DFT results

Formula; Symmetry; System; Method; Remark; Result; measured
InBAsSb; R3m; -; PBE; -; average electron speed at the Fermi level 9.533 10⁵ m/s; -
blue gold (AuIn2); -; -; r2SCAN; -; "electronic density of states near the Fermi level (within about 0.2 eV) 0.335 states/eV per atom; average electron speed at the Fermi level 11.98 10⁵ m/s"; -
C15 RbBi2; -; +2% biaxial strain in the (001) plane; revPBE; -; V/N 40.9 Å^3/atom; -
CdS; P6_3mc; on the lattice of CdSe; SevenNet-l3i5 (machine-learned potential); -; "elastic modulus C44 16.44 GPa; Poisson's ratio (Hill) 0.236; polycrystalline longitudinal sound velocity 3.598 km/s; shear sound speed (polycrystalline) 2.115 km/s; Θ_D (elastic) 224.7 K"; "unstrained CdS (P63mc): Poisson's ratio 0.38, transverse speed of sound 1.8 km/s (300 K), Debye temperature 215 K (from elastic constants, low-temperature limit, T = 0); unstrained CdS (greenockite, P63mc): C44 15 GPa (298 K); unstrained CdS (hexagonal, point group 6mm, P63mc): longitudinal speed of sound 4500 m/s (single crystal, extensional mode)"
KScPb2O6; Amm2; -; r2SCAN; -; V/N 15.3 Å^3/atom; -
Pb2FeTaO6; P4/mmm; +2.4% biaxial strain in the (001) plane, other dimensions held; r2SCAN; not the ground state; theoretical band gap 0.00 eV; -
Pd4Bi3Sb; P-6m2; -; MACE-MPA-0 (machine-learned potential); -; E_f -0.36 eV/atom; -
MgPbGe2N4; Cm; at 4 GPa; PBE; -; V/N 13.8 Å^3/atom; -